Calculated properties

Within PET-OMat-S (machine-learned potential), As at the Te position in Ag$_{2}$In$_{2}$Se$_{3}$Te in C2 (substituted fraction x = 1/4) is found to have a substitutional energy of 0.92 eV. Within r²SCAN, Zr at the Hf position in Hf$_{2}$CrB$_{6}$ in P$\bar{3}$1m (substituted fraction x = 1/6) is found to have a substitutional energy of 0.09 eV. P substituting for Ge in Si7C5Ge2 in Imm2 (1 in 4) was studied in LDA (remark: doubtful: it includes the strain energy of another functional's geometry), where its substitutional energy equals -0.77 eV. Cr at the Ta position in 1T-TaS$_{2}$ in P$\bar{3}$m1 (substituted fraction x = 1/9) was studied in PBEsol (remark: doubtful: it includes the strain energy of another functional's geometry), where its substitutional energy equals 1.21 eV. Within PBEsol, Si substituting for Al in Sm3AlC in Pm-3m (1 in 8) is found to have a substitutional energy of -0.68 eV. Within LAK, Pd at the Si position (site 2 of 3) in breyite (CaSiO$_{3}$) in P$\bar{1}$ (substituted fraction x = 1/6) (remark: doubtful: it includes the strain energy of another functional's geometry) is found to have a substitutional energy of 9.90 eV. Within r2SCAN+SOC, Sr at the Ca position in CaPdCuZn in R3m (substituted fraction x = 1/8) (remark: doubtful: it includes the strain energy of another functional's geometry) is found to have a substitutional energy of 0.07 eV. Cl at the Se position (next to 3 Cd and 1 Hg) in Cd$_{3}$HgSe$_{2}$Te$_{2}$ in Pm (substituted fraction x = 1/8) was studied in MACE-MPA-0 (machine-learned potential), where its substitutional energy equals -0.44 eV. Hg at the Zn position (site 4 of 4) in Cd$_{2}$Zn$_{4}$SSe$_{5}$ in Cm (substituted fraction x = 1/12) was studied in LDA, where its substitutional energy equals 1.10 eV. Within r²SCAN, Ti at the Zr position in ZrRuRhGa in F$\bar{4}$3m (substituted fraction x = 1/8) is found to have a substitutional energy of -0.13 eV. Within WC, P at the Si position (site 5 of 5) in Ti$_{3}$Si$_{5}$C$_{8}$ in Cm (substituted fraction x = 1/10) (remark: doubtful: it includes the strain energy of another functional's geometry) is found to have a substitutional energy of 0.74 eV. Within PET-OMAD-S (machine-learned potential), Ga at the B position in ZrCo$_{2}$BSi in I4mm (substituted fraction x = 1/5) is found to have a substitutional energy of 1.17 eV. Nb at the Ti position in anti-CdI2-type Ti$_{2}$O (substituted fraction x = 1/18) was studied in PBEsol, where its substitutional energy equals 1.08 eV. Pb at the Sn position in SnTe in Pnma (substituted fraction x = 1/16) was studied in r²SCAN (remark: doubtful: it includes the strain energy of another functional's geometry), where its substitutional energy equals -0.40 eV. S substituting for P in La2Pd5P2 in P4/mmm (1 in 8) was studied in r²SCAN, where its substitutional energy equals 0.23 eV. Within LDA, Cd at the Y position in orthorhombic perovskite YGaO$_{3}$ (substituted fraction x = 1/8) (remark: doubtful: it includes the strain energy of another functional's geometry) is found to have a substitutional energy of 8.66 eV. Within r²SCAN, Al substituting for Zn in AgZn2MnS4 in I-42m (1 in 8) is found to have a substitutional energy of -1.67 eV. Al at the Cd position (site 4 of 4) in MgCd$_{2}$S$_{3}$ in P3m1 (substituted fraction x = 1/12) was studied in MS2 (remark: doubtful: it includes the strain energy of another functional's geometry), where its substitutional energy equals -0.20 eV. Sb at the In position (next to 2 P and 2 Te) in AgIn$_{3}$P$_{2}$Te$_{2}$ in P$\bar{4}$m2 (substituted fraction x = 1/12) was studied in LDA (remark: doubtful: it includes the strain energy of another functional's geometry), where its substitutional energy equals 1.80 eV. Si substituting for As in Ca3AsP2 in P-62m (1 in 6) was studied in MACE-MPA-0 (machine-learned potential), where its substitutional energy equals 1.49 eV. C at the N position (site 3 of 4) in Y$_{3}$Sc$_{3}$In$_{2}$N$_{8}$ in R$\bar{3}$m (substituted fraction x = 1/24) was studied in SevenNet-l3i5 (machine-learned potential), where its substitutional energy equals 2.35 eV. Within HSE06, Cu at the vanadium position (7-fold site) in V$_{5}$Se$_{4}$ in I4/m (substituted fraction x = 1/15) (remark: doubtful: it includes the strain energy of another functional's geometry) is found to have a substitutional energy of 1.17 eV. Ag at the Cd position (site 2 of 2) in Cd$_{2}$AlBiO$_{6}$ in R3 (substituted fraction x = 1/8) was studied in r²SCAN, where its substitutional energy equals 3.26 eV. Within HSE06, Mo at the Al position in CsCl-type RuAl (substituted fraction x = 1/16) is found to have a substitutional energy of 0.15 eV. Within r2SCAN+D4, P at the C position in BaCF in C2/m (substituted fraction x = 1/8) is found to have a substitutional energy of 1.07 eV. Within PBEsol, P at the As position in chalcopyrite CdGeAs$_{2}$ (substituted fraction x = 1/16) is found to have a substitutional energy of -0.06 eV. Within HSE06, Mo at the Ti position in MoSi2-type Ti$_{2}$Pd (substituted fraction x = 1/18) (remark: doubtful) is found to have a substitutional energy of 1.04 eV. Within r²SCAN, Pt substituting for Mg in zinc-blende MgSe in F-43m (1 in 27) is found to have a substitutional energy of 4.62 eV. Zr substituting for Ti in Sr2HfTiO6 in C2/m (1 in 4) was studied in HSE06, where its substitutional energy equals -0.50 eV. Within r²SCAN, Si at the Pd position (site 2 of 2) in D022 NbPd$_{3}$ (substituted fraction x = 1/27) is found to have a substitutional energy of 0.58 eV. Within LDA, Sn at the Ge position in Sc$_{4}$Ge$_{2}$O in I4/mmm (substituted fraction x = 1/10) (remark: doubtful: it includes the strain energy of another functional's geometry) is found to have a substitutional energy of 0.35 eV. Ru at the Fe position (site 2 of 2) in hexagonal BaFeO$_{3}$ (substituted fraction x = 1/6) was studied in optPBE-vdW (remark: doubtful: the cell isn't fully relaxed), where its substitutional energy equals 0.82 eV.